DFT results

We ran HSE06 on a nitrogen–titanium defect pair (N(O)–Ti(Hf)) in monoclinic hafnium oxide (charge +2, spin 1/2, on the O site with 3 Hf at a mean 2.08 Å, about C1 symmetry, nucleus: O with 3 Hf at 2.04 to 2.12 Å, 2.8 Å from the atom with the most spin) and found that its ¹⁷O principal hyperfine coupling constant (smallest in magnitude) is -2.43 MHz, its principal component of A(¹⁷O) with the second-largest magnitude is -2.47 MHz, its ¹⁷O HFC principal value A_ii (greatest in magnitude) is -11.5 MHz and its core-polarization contribution to the ¹⁷O isotropic hyperfine coupling constant is 2.25 MHz.
We ran HSE06 on a titanium–vacancy defect pair (Ti(Hf)–V(O)) in hafnium silicate (space group I41/amd, no. 141) (charge -1, spin 1/2, about Cs symmetry, nucleus: O with 1 Si at 1.64 Å, 1 Hf at 2.09 Å and 1 Ti at 2.21 Å, 2.21 Å from the atom with the most spin) and found that its ¹⁷O principal hyperfine coupling constant (smallest in magnitude) is 1.31 MHz, its principal component of A(¹⁷O) with the second-largest magnitude is 2.80 MHz, its ¹⁷O HFC principal value A_ii (greatest in magnitude) is 4.21 MHz and its core-polarization contribution to the ¹⁷O isotropic hyperfine coupling constant is -0.69 MHz.